Simulation summary

formula; space group; case; method; remark; result
AuSbTe2; R3m; -1.5% (11-20) biaxial strain; DFT-PBE; -; "length of lattice vector c 20.89 Å; calculated density 8.676 g/cm3; ⟨d_NN⟩ 2.893 Å; smallest first-neighbour distance of tellurium 2.817 Å; d_max from Te to its first coordination shell 3.320 Å; out-of-plane strain ε_⊥ for the (11-20) orientation 1.690 %"
Sn4S7Se; R3m; -2.4% (10-10) biaxial strain; DFT (LDA); -; "length of lattice vector c 17.30 Å; calculated density 4.871 g/cm3; ⟨d_NN⟩ 2.547 Å; smallest first-neighbour distance of sulfur 2.529 Å; d_max from S to its first coordination shell 2.580 Å; out-of-plane strain ε_⊥ for the (10-10) orientation 1.525 %"
BaCdF4; R-3m; -; DFT-PBEsol; doubtful; length of lattice vector c 19.68 Å
lithium bismuthate; R-3; -; DFT-PBEsol; doubtful; length of lattice vector c 14.43 Å